Calculations on Na3Br2Cl (Cmcm, orthorhombic) with r2SCAN meta-GGA yield an orientationally averaged effective hole mass (harmonic average) of 1.363 m_0.

With rSCAN, we obtain for SnBaN2 (I-42d, tetragonal) an orientationally averaged effective hole mass (harmonic average) of 1.290 m_0.